Computed values

crystal & symmetry & system & functional & remark & result \\
\hline
antifluorite dipotassium selenide & Fm-3m & +1.5% biaxial strain in the (001) plane & DFT (r2SCAN) & doubtful & directionally averaged hole effective mass (harmonic mean) 3.123 m_0 \\
GaIn2YO6 & R3 & -1% uniaxial strain along [1-100] & DFT-PBE & doubtful & directionally averaged hole effective mass (harmonic mean) 1.897 m_0 \\
MgSnO2 & P4mm & - & DFT (LDA) & - & directionally averaged hole effective mass (harmonic mean) 0.867 m_0 \\
InAlO3 & R3c & - & DFT (r2SCAN) & - & directionally averaged hole effective mass (harmonic mean) 2.763 m_0 \\
Pb2Cs2Cl3Br3 & P-4m2 & - & DFT-PBEsol & - & directionally averaged hole effective mass (harmonic mean) 0.154 m_0 \\
NaLiMg2F6 & Amm2 & - & DFT (LDA) & doubtful & directionally averaged hole effective mass (harmonic mean) 2.155 m_0 \\
lead nickel tungstate & Fm-3m & +1% uniaxial strain along [001] & DFT (r2SCAN) & doubtful & directionally averaged hole effective mass (harmonic mean) 0.712 m_0 \\
SnMoO5 & P21/m & +0.8% biaxial strain in the (001) plane & rev-vdW-DF2 & doubtful & directionally averaged hole effective mass (harmonic mean) 3.079 m_0 \\
Al3Ga2InN6 & Cm & +1% uniaxial strain along [001], other dimensions held & DFT-PBEsol & - & directionally averaged hole effective mass (harmonic mean) 0.676 m_0; strain energy per atom 1.193 meV atom⁻¹; applied uniaxial stress (σ > 0 for tension) 3.502 GPa \\
Li2TaNbO6 & R3 & +2.4% biaxial strain in the (0001) plane & AM05 & doubtful & directionally averaged hole effective mass (harmonic mean) 2.190 m_0 \\
HfAl2PbO6 & Imm2 & - & DFT-PBE & - & directionally averaged hole effective mass (harmonic mean) 1.296 m_0 \\
SnTeO4 & Cmmm & - & DFT-PBE & - & directionally averaged hole effective mass (harmonic mean) 0.625 m_0; arithmetic mean of the Voigt and Reuss shear moduli 64.81 GPa; modulus of elasticity (Hill average) 170.7 GPa; Poisson's ratio (Voigt–Reuss–Hill average) 0.317; polycrystalline longitudinal sound velocity 6.225 km s⁻¹ \\
Bi2AlGaO6 & R3 & - & DFT-PBEsol & - & directionally averaged hole effective mass (harmonic mean) 1.676 m_0 \\
BiVLi2O6 & R3 & - & AM05 & - & directionally averaged hole effective mass (harmonic mean) 1.440 m_0 \\
ordered Sc0.5Al0.5N & R-3m & -1% biaxial strain in the (11-20) plane & TPSS & - & directionally averaged hole effective mass (harmonic mean) 0.473 m_0 \\
Ti2CaSr2O7 & I4mm & +1.5% uniaxial strain along [001] & DFT-PBE & - & directionally averaged hole effective mass (harmonic mean) 1.372 m_0; strain energy per atom 1.698 meV atom⁻¹; applied uniaxial stress (σ > 0 for tension) 2.946 GPa \\
alpha-calcium pentafluoroaluminate & - & +4.5% shear strain between [001] and [010] & PBE+D3(BJ) & doubtful & directionally averaged hole effective mass (harmonic mean) 5.491 m_0 \\
TiSr2N2F2 & I4/mmm & at 10 GPa & LDA (VWN) & doubtful: the gap is so narrow that the bands may be inverted & directionally averaged hole effective mass (harmonic mean) 0.861 m_0 \\
Sn3Ge5S4Se4 & - & sheet, +3% biaxial strain in its plane & DFT (LDA) & - & directionally averaged hole effective mass (harmonic mean) 0.320 m_0 \\
Al2LaYO6 & P21/c & - & DFT-PBEsol & - & directionally averaged hole effective mass (harmonic mean) 1.520 m_0 \\
Si8CGe7 & C2 & +1.5% biaxial strain in the (001) plane & DFT (LDA) & doubtful: the gap is so narrow that the bands may be inverted & directionally averaged hole effective mass (harmonic mean) 0.189 m_0 \\
YIn2AlO6 & R3 & +1.6% uniaxial strain along [0001], other dimensions held & AM05 & - & directionally averaged hole effective mass (harmonic mean) 2.248 m_0; strain energy per atom 1.982 meV atom⁻¹; applied uniaxial stress (σ > 0 for tension) 3.727 GPa \\
diopside (CaMgSi2O6) & C2/c & +1% biaxial strain in the (001) plane & DFT (LDA) & doubtful & directionally averaged hole effective mass (harmonic mean) 1.917 m_0 \\
CuRb2SbCl6 & Fm-3m & - & DFT (LDA) & - & directionally averaged hole effective mass (harmonic mean) 0.391 m_0 \\
H2TaNbO6 & R-3 & - & DFT-PBE & - & directionally averaged hole effective mass (harmonic mean) 0.777 m_0 \\
BaBrI & - & sheet & PW91 & doubtful & directionally averaged hole effective mass (harmonic mean) 1.202 m_0 \\
ilmenite zinc tin trioxide & - & +3% biaxial strain in the (0001) plane & DFT-PBEsol & - & directionally averaged hole effective mass (harmonic mean) 2.675 m_0; strain energy per atom 21.10 meV atom⁻¹; average in-plane normal stress (+ tensile, − compressive) 9.780 GPa \\
ordered W0.25Mo0.75S2 & Imm2 & +3% biaxial strain in the (010) plane, other dimensions held & PBE+D3(BJ) & - & directionally averaged hole effective mass (harmonic mean) 0.625 m_0; strain energy per atom 25.89 meV atom⁻¹; average in-plane normal stress (+ tensile, − compressive) 7.766 GPa \\
ordered Ge0.5Si0.5O2 & I-4 & -3% uniaxial strain along [100] & MS2 & doubtful & directionally averaged hole effective mass (harmonic mean) 6.809 m_0 \\
TiHf2SiO8 & I-4m2 & - & RPBE & - & directionally averaged hole effective mass (harmonic mean) 5.462 m_0 \\
BST 50/50 & P4/mmm & - & DFT-PBEsol & doubtful & directionally averaged hole effective mass (harmonic mean) 1.110 m_0 \\
WSSe & P-6m2 & - & SCAN & - & directionally averaged hole effective mass (harmonic mean) 0.694 m_0 \\